Crystal, Symmetry, System, Functional, Remark, Result
Zr9O2N4, P-3c1, (10-12)-oriented surface, r2SCAN meta-GGA, -, surface energy per unit area 1.99 J m-2
RbLaCdS3, Cmcm, -, r²SCAN+rVV10, -, calculated density 4.15 g cm⁻³; E_hull (compound itself excluded from the hull) 32 meV per atom; cohesive energy Ec 4.29 eV/atom
LaN2, C2/c, (20-1)-oriented surface, r2SCAN meta-GGA, -, vacuum work function 2.26 eV
FeY11F36, P1, -, r2SCAN meta-GGA, -, calculated density 5.22 g cm⁻³; E_hull (compound itself excluded from the hull) 53 meV per atom; cohesive energy Ec 5.98 eV/atom
GaTa4C3, P6_3/mmc, N_{i} center, r2SCAN meta-GGA, -, interstitial nitrogen binding energy 0.51 eV; effective volume of one added nitrogen atom 3.2 Å3; change in total magnetization of the cell upon insertion of one N atom 0.00 Bohr magnetons
LuZnFeO4, P21/m, -, HSE06 hybrid DFT, -, ΔHf -2.37 eV/atom
W7Nb, P4/mmm, (312)-oriented surface, r2SCAN meta-GGA, -, vacuum work function 4.21 eV
Al2Nb3C, P4_132, (110)-oriented surface, r2SCAN meta-GGA, -, vacuum work function 4.06 eV
NaMgGa4, Immm, -, r2SCAN meta-GGA, -, ΔHf -0.16 eV/atom
Ruddlesden-Popper Ba2ZrO4, I4/mmm, interstitial F, "the study of a defect (r²SCAN, against HSE06's band edges)", -, "defect formation energy (DFE) with EF at the center of the band gap, under defect-favoring growth conditions 0.66 eV; interstitial formation energy at mid-gap (elemental reference) -3.35 eV"
SnTi2CaO6, Amm2, (100)-oriented surface, r2SCAN meta-GGA, -, surface energy per unit area 0.96 J m-2
GaZn2CuTe4, I-42m, -, HSE06 with spin-orbit coupling, -, HSE06+SOC band gap 1.62 eV; HSE06 valence-band split-off energy 0.838 eV; VBM spin splitting (HSE06) 0.000 meV; linear-in-k spin-splitting parameter of the valence band edge from HSE06 0.10 eV Å; Rashba contribution to the spin texture at the valence band edge (HSE06) 0.00 %; HSE06 VB-edge uniaxial spin fraction 51 %
LiVO3, P-1, -, r2SCAN meta-GGA, -, B0 46 GPa
IrLaCa2, Cmcm, -, r2SCAN meta-GGA, -, calculated density 5.39 g cm⁻³; E_hull (compound itself excluded from the hull) -10 meV per atom; cohesive energy Ec 4.25 eV/atom; DOS at the Fermi level 0.47 per eV per atom
GaPt5Ti, P4/mmm, -, r2SCAN meta-GGA, -, B0 217 GPa
Sn8Be7NaAs16, I-4, -, r2SCAN meta-GGA, -, mean atomic volume 23.0 Å³/atom
Ti12MgSr7O32, Cm, -, HSE06 hybrid DFT, -, ΔHf -3.20 eV/atom
AuHf3N, Cmcm, (011)-oriented surface, r2SCAN meta-GGA, -, vacuum work function 3.73 eV
Ir2NiBa3O9, P6_3/mmc, -, r2SCAN meta-GGA, -, calculated density 8.16 g cm⁻³; E_hull (compound itself excluded from the hull) 16 meV per atom; cohesive energy Ec 5.25 eV/atom; DOS at the Fermi level 0.48 per eV per atom
Ti8GaN4, I4/m, C_{i} center, r2SCAN meta-GGA, "with one N atom pushed out of its site, with the framework broken", interstitial carbon binding energy 0.81 eV
NbSeS, R3m, -, r²SCAN+rVV10, -, mean atomic volume 21.1 Å³/atom
HfScCN, R3m, -, r2SCAN meta-GGA, -, ΔHf -1.53 eV/atom
Bi2MgS4, R-3m, -, HSE06+D3, -, calculated minimum direct energy gap 1.63 eV; calculated SOC-corrected band gap 0.91 eV; calculated density 6.00 g cm⁻³; E_hull (compound itself excluded from the hull) 61 meV per atom
YAG (Al5Y3O12), Ia-3d, (100)-oriented surface, r2SCAN meta-GGA, -, surface energy per unit area 1.83 J m-2